Simulation summary

Co2PdNi2 [R-3m], -1% biaxial strain in the (0001) plane by DFT-PBEsol -> perpendicular strain ε⊥ along the (0001) normal 0.629 %
Fe2Ni [P-3m1], +2% biaxial strain in the (0001) plane by DFT-PBE -> perpendicular strain ε⊥ along the (0001) normal -1.214 %
hexagonal close-packed Cd, +2% biaxial strain in the (0001) plane by DFT-PBE -> perpendicular strain ε⊥ along the (0001) normal -2.313 %
PbGeCS [P3m1], -1% biaxial strain in the (0001) plane by PBE+D3(BJ) -> perpendicular strain ε⊥ along the (0001) normal 0.436 %
ordered GaSe0.875S0.125 [P3m1], -3.6% biaxial strain in the (0001) plane by PBE+D3(BJ) -> perpendicular strain ε⊥ along the (0001) normal 2.143 %
Y2In2AlN5 [R-3m], +1% biaxial strain in the (0001) plane by DFT-PBEsol -> perpendicular strain ε⊥ along the (0001) normal -0.563 %
HfWN2 [P-6m2], +4.5% biaxial strain in the (0001) plane by DFT-r2SCAN -> perpendicular strain ε⊥ along the (0001) normal -4.166 %
rhodochrosite (MnCO3) [R-3c], -2% biaxial strain in the (0001) plane by DFT-PBE -> perpendicular strain ε⊥ along the (0001) normal 2.317 %
SrCu2As2 [P-3m1], +2.4% biaxial strain in the (0001) plane by DFT-r2SCAN -> perpendicular strain ε⊥ along the (0001) normal -3.274 %
In5BN4P2 [P3m1], -2% biaxial strain in the (0001) plane by DFT-PBEsol -> perpendicular strain ε⊥ along the (0001) normal 1.081 %
ordered W0.375Mo0.625N [P3m1], +1% biaxial strain in the (0001) plane by DFT-PBE -> perpendicular strain ε⊥ along the (0001) normal -0.607 %
Ti3CrMo2N6 [P-6], +1.5% biaxial strain in the (0001) plane by DFT-PBEsol -> perpendicular strain ε⊥ along the (0001) normal -0.662 %
YLuO3 [P3m1], +3% biaxial strain in the (0001) plane by DFT-PBE -> perpendicular strain ε⊥ along the (0001) normal -3.254 %
ordered Ga1.5Al0.5O3 [R3], +1.5% biaxial strain in the (0001) plane by DFT-PBE -> perpendicular strain ε⊥ along the (0001) normal -0.945 %
HfSSe [P3m1], -1.2% biaxial strain in the (0001) plane by PBE+D3(BJ) -> perpendicular strain ε⊥ along the (0001) normal 0.456 %
LaBiFe2O6 [R3], -0.8% biaxial strain in the (0001) plane by DFT-r2SCAN -> perpendicular strain ε⊥ along the (0001) normal 0.686 %